optB88-vdW gives Al₂NiRu₄Ti (R3̄m) (remark: doubtful: it includes the strain energy of another functional's geometry) an E_f of -0.50 eV atom⁻¹.
GAM predicts that V4C2AsSe (P-6m2) has an E_f of -0.09 eV atom⁻¹.